r²SCAN on r²SCAN+rVV10 geometries gives an isolated slab with 6 metal-atom layers built from bulk ferroelectric Pca21 ZrO2 in the (001) orientation (polarization along c, 1×2 cell, OH⁻-capped positive face and H⁺-capped negative face with 2 of each per cell, 1 Al replacing Zr and 1 F replacing O per 53 Å² cell, dopants at the film center) (remark: not checked against measurements; includes a rearrangement of a face; sensitive to the arrangement of H; its sign can depend on which middle layer the dopants took) a doping-induced shift of the vacuum level at the positive polar face relative to that at the negative polar face of -1.47 eV.
r²SCAN+rVV10 predicts that an isolated slab with 6 metal-atom layers built from bulk ferroelectric Pca21 HfO2 in the (010) orientation (Ps ∥ c, 2×1 supercell, clean faces, 1 Si-for-Hf substitution(s) per 53 Å², located in the middle layers) (remark: not checked against measurements; its sign can depend on which middle layer the dopants took) has a vacuum-level shift on doping at the face where the level was initially higher minus that at the face where it was initially lower of 0.06 eV.